Calculated properties

| Formula | Space group | Case | Functional | Result |
|---|---|---|---|---|
| Be2SnSiP4 | I-4 | - | r²SCAN+rVV10 | E_f -0.36 eV per atom |
| MoN2F4 | P-1 | - | r²SCAN+rVV10 | maximum first-shell bond length around fluorine 2.074 Å |
| AgHgInSe3 | Cm | - | PET-OMat-S (machine-learned potential) | G_H 13.67 GPa; VRH-averaged elastic modulus E 37.05 GPa; VRH Poisson's ratio 0.355; polycrystalline P-wave velocity 3.143 km s⁻¹; polycrystalline transverse sound velocity 1.489 km s⁻¹; Θ_D (elastic) 161.2 K |
| LaLuCo2Si2 | Imma | - | DFT-HSE06 | atomic volume 18.5 Å³/atom |
| In2AlGaP2Sb2 | Cm | - | DFT-HSE06 | atomic volume 27.1 Å³/atom |
| Cu2In | Cmcm | at 8 GPa | MS-B86bl | atomic volume 13.9 Å³/atom |
| ScAu2NiB | P4/mmm | - | DFT-HSE06 | computed energy band gap 0.00 eV |
| NaO2F2 | C2/m | - | DFT-r2SCAN | length of lattice vector a 5.743 Å; lattice parameter b 3.555 Å; c lattice constant 6.206 Å; calculated density 2.468 g/cc; mean distance to the closest neighbouring atom 1.739 Å; β (conventional cell) 99.05 degrees |
| InGeAsS | P3m1 | - | rev-vdW-DF2 | atomic volume 25.3 Å³/atom |
| ordered Sn0.5Ge0.5O2 | Cmmm | +3% biaxial strain in the (001) plane | evGW@r²SCAN | computed direct gap E_g,dir 3.314 eV |
| Ga3P2Sb | Cm | - | PET-OMAD-S (machine-learned potential) | wavenumber of the lowest-lying optical phonon at the Brillouin zone centre (negative if imaginary) 48.22 cm-1 |
| CaAuAs | P63mc | - | PET-OMAD-S (machine-learned potential) | atomic volume 21.8 Å³/atom |